First-principles data

Compound; Case; Theory; Remark; O 1s core-level binding energy shift relative to the O average in the defect-free film [eV]
non-crystalline InGaZnO4 formed by cooling at 270 kelvin per picosecond; "O atom (of a hydroxyl; neighbours Ga at 1.92 Å (which has 4 O), Zn at 2.17 Å (4 O), In at 2.19 Å (6 O); H at 0.989 Å; 0.99 Å from the defect) at interstitial H (charge +1; as a hydroxyl; nearest metals Ga at 2.4 Å, Zn at 2.6 Å, Ga at 2.6 Å, In at 2.7 Å and In at 2.7 Å)"; HSE06 ΔSCF on r2SCAN geometries; "a learned potential made the glass; without the cell's charged background, about 0.2 eV higher per unit of positive charge"; 1.79